Calculated properties

With DFT (r2SCAN), we obtain for Ta$_{2}$Ni$_{9}$Au (P4/mmm, no. 123) a saturation magnetization of 0.010 T and a spin polarisation P(E$_{F}$) of -9 %. Calculations on Sc$_{4}$Rh$_{2}$PdAg (R$\bar{3}$m, no. 166) with DFT (r2SCAN) yield a wavelength of the dip in reflectivity of 490 nm and a reflectivity at the dip wavelength of 29 %. With DFT (r2SCAN), we obtain for ScMg$_{2}$Cu$_{9}$ (R$\bar{3}$m, no. 166) a plasma energy ħω_p of 5.39 eV, a Fermi velocity v$_{F}$ (rms) of 5.76 ×10⁵ m/s, a ρ$_{0}$ × λ of 10.7 ×10⁻¹⁶ Ω m², a plasma frequency along the direction where it is lowest of 4.51 eV, a plasma frequency along the direction where it is highest of 6.83 eV and a resistivity–mean free path product along the best axis of 7.10 ×10⁻¹⁶ Ω m². Calculations on SrNiF4 (Cmcm) with r2SCAN+U yield a m$_{e}$*[100] of 5.1 mₑ and a m$_{e}$* along c of 12 mₑ. With DFT (r2SCAN), we obtain for Ca$_{2}$Ru$_{2}$Zn (Immm, no. 71) an unscreened free-carrier plasma energy ħω_p of 5.07 eV, a lowest of the three principal unscreened plasma energies of 2.40 eV, a lowest plasmon energy of 11.15 eV, a total solar absorptance of an opaque surface of 46 %, a T$_{vis}$ of a 10 nm film of 27 % and a hyperbolic bandwidth of 0.52 eV. Calculations on KBa$_{4}$Sb$_{3}$O (I4/mcm, no. 140) with r2SCAN+rVV10 yield a K 3p electron count per atom (filled states) of 6.0, a band center ε_3p − E$_{VBM}$ of occupied K states of -14.37 eV, a Ba 5p electron count per atom (filled states) of 5.9, a band center ε_5p − E$_{VBM}$ of occupied Ba states of -13.07 eV, a Sb 5s electron count per atom (filled states) of 1.8 and a band center ε_5s − E$_{VBM}$ of occupied Sb states of -7.92 eV. With r2SCAN+U, we obtain for FeCr(PO4)2 (R3) a magnetic moment per atom of 0.1 μB/atom. Calculations on Eu$_{2}$TmTaO$_{6}$ (C2/m, no. 12) with DFT (r2SCAN) yield a total magnetic moment without the Tm 4f contribution of 14 μB per formula unit and a magnetization excluding the Tm 4f moments of 1.19 T. Calculations on FrLiS (P4/nmm, no. 129) with r2SCAN+rVV10 yield a convex hull distance ΔE$_{hull}$ of 0.0 meV/atom, a density of 5.41 g/cc and a formation energy E$_{f}$ calculated with spin–orbit coupling (SOC) of -1.371 eV/atom. With r2SCAN+rVV10, we obtain for C17H19IrOS (P-1) a formation energy of -0.1 eV/atom. Calculations on SrHgF$_{4}$ (P4/mmm, no. 123) with r2SCAN shifted to the HSE06 gap yield a long-wavelength index of refraction of 1.61, a high-frequency dielectric constant ε$_{∞}$ of 2.59, a refractive index at a wavelength of 589 nm of 1.63, a birefringence Δn at long wavelengths of 0.008, a 589 nm birefringence of 0.009 and an Abbe value of 47. Calculations on RbPb (I4$_{1}$/acd, no. 142) with r2SCAN shifted to the HSE06 gap yield a computed blueshift of the absorption onset from the bandgap of 0.35 eV, a direct absorption edge (α = 10 μm⁻¹) of 1.40 eV, a direct-transition absorption coefficient α(589 nm) of 50 per μm and a maximum theoretical PV efficiency for a 0.5-micrometer-thick absorber (direct absorption only) of 21.0 %. With DFT (r2SCAN), we obtain for Ca$_{3}$PdZn$_{8}$ (R$\bar{3}$m, no. 166) a formation energy of -0.4 eV/atom. Calculations on Sc$_{8}$P$_{3}$NS$_{4}$ (R$\bar{3}$m, no. 166) with DFT (r2SCAN) yield an average Sc Bader charge of 1.69 e, an average P Bader charge of -1.87 e, an average N Bader charge of -2.00 e and an average S Bader charge of -1.49 e. With DFT (r2SCAN), we obtain for LaPd$_{2}$Zn$_{4}$ (P4$_{2}$/mnm, no. 136) a Pd–Zn nearest-neighbor distance of 2.59 Å and a La–Pd nearest-neighbor distance of 2.94 Å. With r2SCAN+U, we obtain for RbPb$_{2}$PuCl$_{8}$ (P$\bar{1}$, no. 2) a plutonium site moment of 4.72 μ_B. Calculations on SrCa2FeH8 (P-3m1) with DFT (r2SCAN) yield a magnitude of the Ca quadrupole coupling constant of 0.118 MHz, a highest-frequency Ca NQR line of 0.025 MHz, a V$_{zz}$(Fe) of 1.97 ×10²¹ V/m² and a quadrupole asymmetry parameter for iron of 0.00. With DFT (r2SCAN), we obtain for intermetallic CeCu4Hg (F-43m) a Bader volume averaged over Ce sites of 18.3 Å3, a Bader volume averaged over Cu sites of 13.5 Å3 and a Bader volume averaged over Hg sites of 21.7 Å3. With DFT (r2SCAN), we obtain for D022 TaAl$_{3}$ (I4/mmm, no. 139) a 11 component of the elastic stiffness tensor in Voigt notation of 269 GPa, a 12 component of the elastic stiffness tensor in Voigt notation of 105 GPa, a 13 component of the elastic stiffness tensor in Voigt notation of 59.7 GPa, a 33 component of the elastic stiffness tensor in Voigt notation of 302 GPa, a 44 component of the elastic stiffness tensor in Voigt notation of 117 GPa and a 66 component of the elastic stiffness tensor in Voigt notation of 148 GPa. With DFT (r2SCAN), we obtain for Ti$_{3}$TaAl$_{2}$C$_{2}$ (P3m1, no. 156) an absorption cross section per unit volume of a small sphere in water from 400 to 700 nm of 12 μm²/μm³ and an absorption cross section per unit volume of a small sphere in water from 700 to 1350 nm of 6.1 μm²/μm³. Calculations on BaLaPt$_{2}$ (P4/mmm, no. 123) with DFT (r2SCAN) yield a magnitude of the La quadrupole coupling constant of 30.6 MHz and a highest-frequency La NQR line of 6.55 MHz. Calculations on Ca$_{2}$Zn$_{3}$InGa$_{4}$ (P$\bar{4}$m2, no. 115) with DFT (r2SCAN) yield an interband imaginary permittivity ε″ at 0.5 eV of 25, an interband imaginary permittivity ε″ at 0.75 eV of 22, an interband imaginary permittivity ε″ at 1 eV of 18, an interband imaginary permittivity ε″ at 1.25 eV of 16, an interband imaginary permittivity ε″ at 1.5 eV of 23 and an interband imaginary permittivity ε″ at 2 eV of 23. Calculations on PbIBr (Pnma, no. 62) with r2SCAN+rVV10 yield an electron density-of-states effective mass of 1.9 mₑ, a N$_{c}$ at 300 K of 6.4e+19 per cm³, an E$_{CB2}$ − E$_{CB1}$ of 0.00 eV, a valence-band hole effective mass of 0.76 mₑ, a valence-band density-of-states effective mass of 1.3 mₑ and an effective density of states for holes at T = 300 K of 3.6e+19 per cm³. With DFT (r2SCAN), we obtain for α-K$_{2}$Cr$_{2}$O$_{7}$ a convex hull distance ΔE$_{hull}$ of 0.0 meV/atom, a cohesive energy per atom of 4.63 eV/atom and a density of 2.71 g/cc. In the lab, it shows a cohesive energy of 4777.4 kJ/mol (298 K) and a density of 2.69 g/cm³ (triclinic). With DFT (r2SCAN), we obtain for MgMnRuGa (F$\bar{4}$3m, no. 216) a formation energy of -0.2 eV/atom. With r2SCAN+rVV10, we obtain for K$_{3}$LiPu$_{2}$Se$_{6}$ (C2/m, no. 12) a formation energy of -1.6 eV/atom. With DFT (r2SCAN), we obtain for SrCaRu$_{2}$Si$_{4}$ (Pm, no. 6) a Ru–Si nearest-neighbor distance of 2.35 Å, a Ca–Si nearest-neighbor distance of 3.01 Å and a Sr–Si nearest-neighbor distance of 3.10 Å. With r2SCAN+U+rVV10 shifted to the HSE06 gap, we obtain for TlMnBr$_{2}$F (P4/mmm, no. 123) an ordinary refractive index at 589 nm of 2.23 and a n (E ∥ c, λ = 589 nm) of 2.13. Calculations on TiPd2Cu (I4/mmm) with DFT (r2SCAN) yield an average volume per atom of 14 Å3/atom. Calculations on Ba$_{2}$MgSe$_{3}$ (Pnma, no. 62) with hybrid DFT (HSE06) yield a computed VBM–CBM gap of 2.9 eV. Calculations on NbMo$_{2}$Se$_{2}$S$_{4}$ (R3m, no. 160) with hybrid DFT (HSE06) yield a max abs(m) in Nb atomic spheres of 0.51 μ_B. With r2SCAN+rVV10, we obtain for Na$_{2}$NdBiTe$_{4}$ (P2/m, no. 10) a conduction-band effective mass along b of 0.15 mₑ, a m$_{e}$*[100] of 0.34 mₑ and a conduction-band effective mass normal to the (001) plane of 0.53 mₑ.